MACE-MPA-0 (machine-learned potential) run on tetragonal Ga5PAs4 (space group I-4, No. 82) finished: formation energy from the elements = -0.37 eV atom⁻¹
HSE06 run on trigonal Sc2O2Se (space group P-3m1, No. 164), uniaxial strain ε = -2% along [0001] finished: average volume per atom = 14.2 A^3/atom
HSE06 run on rhombohedral MgLa2FeSe6 (space group R-3, No. 148) (remark: doubtful) finished: average volume per atom = 23.3 A^3/atom
LDA run on trigonal ZnWF6 (space group P312, No. 149) finished: Hill shear modulus = 26.16 GPa, Young's modulus (Voigt–Reuss–Hill average) = 70.38 GPa, single-crystal elastic constant C11 = 90.70 GPa, single-crystal elastic constant C12 = 59.05 GPa, single-crystal elastic constant C13 = 66.91 GPa, single-crystal elastic constant C33 = 131.9 GPa
WC run on hexagonal Zr6AuP2 (space group P-62m, No. 189) finished: density of states N(E) averaged over approximately EF ± 0.2 eV = 0.765 states/eV per atom
PBEsol run on CdHg2Be2Te5 (space group R3m) finished: average volume per atom = 29.2 A^3/atom
HSEsol run on Y2PtAg (space group Amm2) finished: calculated band gap Eg = 0.00 eV
r2SCAN+SOC run on trigonal TaNb2SiC4 (space group P3m1, No. 156), pressure: 4.5 GPa finished: density of states N(E) averaged over approximately EF ± 0.2 eV = 0.397 states/eV per atom
B1WC run on In2SbGaAlAs5 (space group Cm), +1.5% uniaxial strain along [001] finished: calculated lowest direct bandgap = 1.173 eV
PBEsol+D3(BJ) run on Ca4As2ClI (space group R-3m) finished: reciprocal of the direction-averaged inverse hole effective mass = 0.531 m0
HSEsol run on tetragonal TaNi2Si2 (space group I4/mmm, No. 139) finished: average volume per atom = 12.3 A^3/atom
r2SCAN+rVV10 run on tetragonal Ba2AgAsO6 (space group I4/m, No. 87) finished: reciprocal of the direction-averaged inverse hole effective mass = 2.734 m0